r²SCAN+D4 gives alpha-NO₂ a crystallographic density D_x of 2.01 g/cc and a ΔE vs. competing phases of -67 meV atom⁻¹. Measurements on it find a density of 1.979 g/cm³ (solid, 78 K). r²SCAN gives YUS2 [R-3m] a crystallographic density D_x of 7.54 g/cc, a ΔE vs. competing phases of 3 meV atom⁻¹, a cohesive energy of 5.88 eV per atom and a total DOS at the Fermi energy of 0.61 per eV per atom.